First-principles data

According to DFT-PBE, ZrTaNb4N6 (space group P3m1) has a volume of 11.1 Å^3/atom.